According to DFT-r2SCAN, Cr<sub>2</sub>GeO<sub>6</sub> in P4<sub>2</sub>/mnm has a net magnetization of 0.44 μB/atom. At the DFT-r2SCAN level, BTa<sub>4</sub>Zn in P4/mcc shows a net magnetization of 0.00 μB/atom. At the DFT-r2SCAN level, B<sub>3</sub>Pt<sub>7</sub> in P6<sub>3</sub>mc shows a net magnetization of 0.00 μB/atom. According to DFT-HSE06, Al<sub>5</sub>O<sub>12</sub>Sc<sub>3</sub> in Ia-3d has a net magnetization of 0.00 μB/atom.